Formula; System; Theory; Remark; Classical capture barrier from the configuration-coordinate curves (hole capture at charge +2) [eV]; Marcus capture barrier (hole capture at charge +2) [eV]
monoclinic hafnium(IV) oxide; substitutional F impurity at the O site adjacent to the O vacancy, on O bonded to 3 Hf at 2.08 Å on average and O bonded to 3 Hf at 2.08 Å on average, magnetization 0 μB per cell at charge +3 and 1 μB per cell at charge +2; DD-r2SCAN; "the pair isn't bound at some charges; the host also self-traps holes; such barriers missed their lab check, and real ones can be far lower"; 1.47; 1.22